First-principles data

Ti4Pt4In2BiSb in I-4 (+3% uniaxial strain along [110]) was studied in r2SCAN, where its strain energy equals 8.373 meV per atom and its applied uniaxial stress (σ > 0 for tension) equals 4.491 GPa.
ordered Hg0.5Mg0.5Se in Pmc2_1, #26 (+1.2% biaxial strain in the (001) plane) was studied in MS2, where its strain energy equals 1.950 meV per atom and its direction-averaged in-plane stress σ_ip (positive for tension) equals 0.950 GPa.
Within r2SCAN, Cd2Hg4STe5 in P3m1, #156 (+0.5% uniaxial strain along [1-100]) is found to have a strain energy of 0.060 meV per atom and an applied uniaxial stress (σ > 0 for tension) of 0.142 GPa.
Within BEEF-vdW, WSSe in R3m (+1.5% biaxial strain in the (0001) plane, other dimensions held) is found to have a strain energy of 6.372 meV per atom and a direction-averaged in-plane stress σ_ip (positive for tension) of 3.260 GPa.
Ge2N2O in Imm2, #44 (+0.8% biaxial strain in the (001) plane) was studied in MACE-MPA-0+D3(BJ) (machine-learned potential), where its strain energy equals 1.037 meV per atom and its direction-averaged in-plane stress σ_ip (positive for tension) equals 1.515 GPa.
Within LDA, SiC in Imm2 (+3% biaxial strain in the (001) plane, other dimensions held) is found to have a strain energy of 32.53 meV per atom and a direction-averaged in-plane stress σ_ip (positive for tension) of 14.58 GPa.
Within PBEsol, Ti2Pd2GeSi in R3m (-1.2% biaxial strain in the (0001) plane) is found to have a strain energy of 4.378 meV per atom and a direction-averaged in-plane stress σ_ip (positive for tension) of -3.551 GPa.
Within MS2, GaAl2P2Sb in I-4m2, #119 (+3% biaxial strain in the (001) plane) is found to have a strain energy of 14.51 meV per atom and a direction-averaged in-plane stress σ_ip (positive for tension) of 3.176 GPa.
Within LDA, ordered Mg0.5Cd0.5SiP2 in I-4, #82 (-2.4% biaxial strain in the (001) plane) is found to have a strain energy of 7.543 meV per atom and a direction-averaged in-plane stress σ_ip (positive for tension) of -2.530 GPa.
Al3NAs2 in I-4m2, #119 (-1.5% uniaxial strain along [110]) was studied in PBEsol, where its strain energy equals 1.417 meV per atom and its applied uniaxial stress (σ > 0 for tension) equals -1.665 GPa.
MgZn3Se3Te in Amm2 (-1.5% biaxial strain in the (001) plane) was studied in GAM, where its strain energy equals 2.543 meV per atom and its direction-averaged in-plane stress σ_ip (positive for tension) equals -0.944 GPa.
Within PBEsol, ordered Sc0.75Al0.25N in C2/m, #12 (+0.75% biaxial strain in the (001) plane) is found to have a strain energy of 1.575 meV per atom and a direction-averaged in-plane stress σ_ip (positive for tension) of 3.419 GPa.
Within PET-OMat-S (machine-learned potential), B8 BaO (+2.4% uniaxial strain along [1-100]) is found to have a strain energy of 2.371 meV per atom and an applied uniaxial stress (σ > 0 for tension) of 1.540 GPa.
KNa4CuO2Se in P4/mmm, #123 (-1.5% uniaxial strain along [001]) was studied in N12, where its strain energy equals 0.911 meV per atom and its applied uniaxial stress (σ > 0 for tension) equals -1.564 GPa.
A15 V3Au in Pm-3n (+1.2% biaxial strain in the (001) plane) was studied in OFR2, where its strain energy equals 4.821 meV per atom and its direction-averaged in-plane stress σ_ip (positive for tension) equals 4.949 GPa.
TlPF6 in R-3m (+1.6% biaxial strain in the (0001) plane) was studied in r2SCAN, where its strain energy equals 0.999 meV per atom and its direction-averaged in-plane stress σ_ip (positive for tension) equals 0.635 GPa.
Within PET-MAD-S 1.6 (machine-learned potential), SnSi7 in R3m (-3% biaxial strain in the (0001) plane) is found to have a strain energy of 22.52 meV per atom and a direction-averaged in-plane stress σ_ip (positive for tension) of -5.771 GPa.
wurtzite CdSe (+0.75% uniaxial strain along [11-20]) was studied in PET-MAD-S 1.6 (machine-learned potential), where its strain energy equals 0.221 meV per atom and its applied uniaxial stress (σ > 0 for tension) equals 0.340 GPa.
AlN in F-43m (-3% uniaxial strain along [110], other dimensions held) was studied in r2SCAN+rVV10, where its strain energy equals 13.29 meV per atom and its applied uniaxial stress (σ > 0 for tension) equals -13.99 GPa.
beta-cristobalite SiO2 in I-42d, #122 (+3.6% shear strain between [110] and [001]) was studied in MS2, where its strain energy equals 1.501 meV per atom and its shear stress equals 0.863 GPa.
Within GFN1-xTB (tight binding), TiO2(B) in C2/m, #12 (+1% uniaxial strain along [010]) is found to have a strain energy of 0.545 meV per atom and an applied uniaxial stress (σ > 0 for tension) of 1.645 GPa.
ordered ZnS0.25Se0.75 in I-42m, #121 (-1% uniaxial strain along [001]) was studied in LDA, where its strain energy equals 0.343 meV per atom and its applied uniaxial stress (σ > 0 for tension) equals -0.508 GPa.
Within vdW-DF-C09, scandium aluminum nitride (Sc2AlN3) in I4/mmm, #139 (+0.75% uniaxial strain along [001]) is found to have a strain energy of 0.676 meV per atom and an applied uniaxial stress (σ > 0 for tension) of 2.655 GPa.
Within r2SCAN, TiSi2-type RuAl2 (+1.5% uniaxial strain along [010], other dimensions held) is found to have a strain energy of 3.195 meV per atom and an applied uniaxial stress (σ > 0 for tension) of 4.853 GPa.